DFT results

WC predicts that Pt<sub>6</sub>AuBi intermetallic (space group #225) has a density of states within about 0.2 eV of the Fermi energy of 0.876 states/eV per atom.
GGA-PBEsol gives Al5AsSb4 (space group R3m) (remark: without LO-TO splitting) a highest optical phonon frequency at Γ of 353 cm-1.
GGA-PBEsol gives K<sub>2</sub>MgGeS<sub>4</sub> (space group #121) a Hill shear modulus of 15.64 GPa, a Young's modulus (Voigt–Reuss–Hill average) of 39.53 GPa, an elastic stiffness c11 of 51.07 GPa, an elastic stiffness c12 of 11.74 GPa, an elastic stiffness c13 of 10.01 GPa and an elastic stiffness c33 of 93.17 GPa.
When Fe2GeS4 (phase not stated) is measured, the ordered moment is 3.6 μB (for Fe, 4.2 K, Fe II site). r²SCAN gives Fe<sub>2</sub>GeS<sub>4</sub> (space group #121) a Hill shear modulus of 22.66 GPa, a Young's modulus (Voigt–Reuss–Hill average) of 57.75 GPa, a largest local magnetic moment (spin contribution) of 3.233 Bohr magnetons, a VRH Poisson's ratio of 0.274 and a longitudinal wave speed c<sub>L</sub> in a polycrystal of 4.525 km/s.
r²SCAN predicts that the magnesium mercury sulfide MgHgS<sub>2</sub> (space group #26) has an electron effective mass of 0.20 m_e.
GGA-PBEsol gives WSnS<sub>2</sub>Te<sub>2</sub> (space group #5) an average volume per atom of 34.6 A^3/atom.
r²SCAN predicts that the magnesium cadmium mercury selenide Mg<sub>2</sub>CdHgSe<sub>4</sub> (space group #82) has a lowest optical phonon frequency at Γ (imaginary shown as negative) of 38.59 cm-1, a mean electronic dielectric constant ε<sub>∞</sub> of 5.789 and a directionally averaged long-wavelength refractive index of 2.406.
rMS-RPBEl gives NiPdAgIn (space group Pmmm) an average volume per atom of 15.5 A^3/atom.
r2SCAN+D3(BJ)+SOC gives the cadmium mercury zinc selenide CdHgZn<sub>2</sub>Se<sub>4</sub> (space group #156) (+2.25% shear strain between [11-20] and [1-100]) a strain energy per atom of 0.727 meV/atom and a shearing stress of 0.408 GPa.
r²SCAN predicts that Rb2MgCl2Br2 (space group I4/mmm) has a unit-cell parameter a of 5.031 angstrom, a lattice parameter c of 17.03 angstrom, a density of 3.281 g cm⁻³ and an avg. NN distance r<sub>NN</sub> of 2.831 angstrom.
r2SCAN+D3(BJ)-ATM predicts that CaPtZnAl<sub>2</sub> intermetallic (space group #107) has a density of states within about 0.2 eV of the Fermi energy of 0.455 states/eV per atom.
vdW-DF3-opt1 predicts that Ti<sub>2</sub>Ru intermetallic (space group #139) has an E<sub>form</sub> of -0.54 eV atom⁻¹.